Computed values

When one N2 molecule in a-Sc2O3 is calculated with r2SCAN on r2SCAN+rVV10 geometries (remark: not checked against measurements; a learned potential made the glass; for the intact gas, which may also react with the glass), the energy of solution at the energetically preferred site (w.r.t. the free gas, negative means bound, median of 5 model cells) is 2.17 eV.
We ran r2SCAN+rVV10 on one Ne atom in amorphous TiSi2O6 (remark: not checked against measurements; a learned potential made the glass; in some cells counted from a lower form of the glass) and found that its energy of solution at the energetically preferred site (w.r.t. the free gas, negative means bound, median of 5 model cells) is -0.15 eV and its E_sol + ΔZPE (lowest-energy site, free-gas reference, negative if bound, median of 5 cells) is -0.15 eV.
We ran PBE0-D3(BJ) on r2SCAN+rVV10 geometries on one H2O molecule in amorphous GeS2 (remark: not checked against measurements; a learned potential made the glass) and found that its energy of solution at the energetically preferred site (w.r.t. the free gas, negative means bound, median of 5 model cells) is -0.62 eV.
When one Kr atom in a-Y2Si2O7 is calculated with rev-vdW-DF2 on r2SCAN+rVV10 geometries (remark: not checked against measurements; a learned potential made the glass), the energy of solution at the energetically preferred site (w.r.t. the free gas, negative means bound, median of 5 model cells) is 0.91 eV.
When one Ar atom in a-LaAlO3 is calculated with PBE0-D3(BJ) on r2SCAN+rVV10 geometries (remark: not checked against measurements; a learned potential made the glass; in some cells counted from a lower form of the glass, or a structure isn't fully relaxed), the energy of solution at the energetically preferred site (w.r.t. the free gas, negative means bound, median of 5 model cells) is 0.80 eV.
When one N2 molecule in a-TiO2 is calculated with rev-vdW-DF2 on r2SCAN+rVV10 geometries (remark: not checked against measurements; a learned potential made the glass), the energy of solution at the energetically preferred site (w.r.t. the free gas, negative means bound, median of 5 model cells) is 1.23 eV.
We ran r2SCAN+rVV10 on one Ne atom in a-La2Si2O7 (remark: not checked against measurements; a learned potential made the glass; in some cells counted from a lower form of the glass, or a structure isn't fully relaxed) and found that its energy of solution at the energetically preferred site (w.r.t. the free gas, negative means bound, median of 5 model cells) is -0.01 eV and its E_sol + ΔZPE (lowest-energy site, free-gas reference, negative if bound, median of 5 cells) is 0.02 eV.
We ran PBE0-D3(BJ) on r2SCAN+rVV10 geometries on one Ne atom in amorphous Ga2O3 (remark: not checked against measurements; a learned potential made the glass) and found that its energy of solution at the energetically preferred site (w.r.t. the free gas, negative means bound, median of 5 model cells) is 0.28 eV.
We ran r2SCAN+rVV10 on one H2 molecule in a-GeO2 (remark: not checked against measurements; a learned potential made the glass) and found that its energy of solution at the energetically preferred site (w.r.t. the free gas, negative means bound, median of 5 model cells) is -0.15 eV and its E_sol + ΔZPE (lowest-energy site, free-gas reference, negative if bound, median of 5 cells) is -0.07 eV.
We ran PBE0-D3(BJ) on r2SCAN+rVV10 geometries on one H2 molecule in a-Hf2Si2O5N2 (remark: not checked against measurements; a learned potential made the glass) and found that its energy of solution at the energetically preferred site (w.r.t. the free gas, negative means bound, median of 5 model cells) is -0.14 eV.
When one He atom in amorphous silicon nitride with excess silicon and 13 at.% incorporated H (SiN:H, simulated as Si52N56H16) is calculated with r2SCAN on r2SCAN+rVV10 geometries (remark: not checked against measurements; the glass is a bond-switching model), the energy of solution at the energetically preferred site (w.r.t. the free gas, negative means bound, median of 5 model cells) is 0.03 eV.